DFT results

At the r²SCAN+rVV10 level, the (0001) surface plane of BaHf4Se8 (R-3m) shows an E_vac − EF of 1.98 eV.

At the r²SCAN level, Y6MgSi2S14 (P3) shows a compression modulus of 72 GPa.

At the r²SCAN level, Ra2HoTaO6 (Fm-3m) shows a density ρ of 9.61 g cm⁻³ and an energy relative to competing phases of -93 meV atom⁻¹.

According to r²SCAN+rVV10, the (102) surface plane of Ca3CuAg2 (Pnma) has a surface energy per unit area of 0.79 J/m².

According to r²SCAN, Ba2HoTaO6 (barium holmium tantalate) (Fm-3m) has a V/N of 15.0 Å^3/atom.

According to r²SCAN+U, double perovskite Ca2CoTeO6 has a density ρ of 5.11 g cm⁻³ and an energy relative to competing phases of -16 meV atom⁻¹.

At the r²SCAN level, BaRh12Si6 (R-3m) shows a magnetic moment per atom of 0.00 μB per atom.

According to r²SCAN+rVV10, the (010) surface plane of TiTaMo (C2/m) has an E_vac − EF of 4.72 eV.

According to r²SCAN, ScTi2VC4 (Cmmm) has a formation enthalpy of -0.77 eV/atom.

At the HSE level, LaSc3Te6 (P21/m) shows a calculated minimum vertical gap between the valence and conduction bands of 0.53 eV, a calculated band gap with SOC of 0.35 eV, a density ρ of 5.73 g cm⁻³ and an energy relative to competing phases of 34 meV atom⁻¹.

At the r²SCAN level, SrCaAl4 (F-43m) shows a magnetic moment per atom of 0.00 μB per atom.

At the r²SCAN+rVV10 level, TlScS2 (P63/mmc) shows a V/N of 22.8 Å^3/atom.

According to r²SCAN, Zr4InGe7 (I-4m2) has a density ρ of 7.32 g cm⁻³, an energy relative to competing phases of 21 meV atom⁻¹, an atomization energy per atom of 4.95 eV/atom and an electronic DOS g(EF) of 0.23 per eV per atom.

According to G0W0 from r²SCAN, KSi2P3 (C2/c) has a calculated lowest direct G₀W₀ quasiparticle gap including SOC of 2.08 eV and a calculated difference between the direct and fundamental band gaps (G0W0+SOC) of 0.10 eV.

At the HSE06 with spin-orbit coupling where it matters, averaged at 300 K, over all directions level, Ag2ZnSnSeS3 (Cm) shows a HSE06 mean hole effective mass mh* of 0.67 mₑ.

According to r²SCAN, V2WMo (Fm-3m) has a V/N of 14.3 Å^3/atom.